Calculated properties

We ran DFT (PBEsol) on Zn₆Zr₂Sc (101̄0) [P6/mmm] (film 12.8 angstroms in thickness) and found that its calculated band gap is 0.00 eV. We ran rSCAN on NbRuSi [P-62m] and found that its calculated band gap is 0.00 eV. Experimentally, NbRuSi (TiFeSi type, oI36, Ima2) has a band gap of 0 eV (a metal, no gap). We ran DSH on ZnBeS₂ [Cm] and found that its calculated band gap is 4.37 eV. We ran PBEsol+D3(BJ) on SnSrF₆ [Fm3̄m] and found that its calculated band gap is 5.31 eV.